{"compound": "AlN(10-10), with one NH2 on each top Al and one H on each top N", "system": "etch step *Al + *NH2 + HCl(g) + H2O(g) → *Al-Cl + H2O(g) + NH3(g) (HCl turning NH2 into NH3, with H2O as the proton's relay), 0.93 nm² cell", "method": "r2SCAN+rVV10", "remark": "the saddle covers only a later part of the step", "Al-Cl distance at the transition state (a bond that the reaction forms) [Å]": 2.40, "O-H distance at the transition state (a bond that the reaction forms) [Å]": 0.97, "N-H distance at the transition state (a bond that the reaction forms) [Å]": 1.01, "chlorine–hydrogen separation in the transition state for the bond that breaks [Å]": 2.55, "oxygen–hydrogen separation in the transition state for the bond that breaks [Å]": 4.64, "nitrogen–aluminum separation in the transition state for the bond that breaks [Å]": 2.43}